First-principles data

Compound	System	Functional	W–O bond length to the phenolic donor [Å]	W–O(oxo) bond distance [Å]	Length of the shortest W–OH bond [Å]	Largest W–O(hydroxido) bond distance [Å]
[WO2(C6H5O)(OH)2]⁻ in aqueous solution	trigonal bipyramidal, singlet, ligand bound by 1 phenolic O; ligand, in any protonation state: phenolate	B3LYP-D4/C-PCM with no outer waters	1.979	1.752	1.959	2.000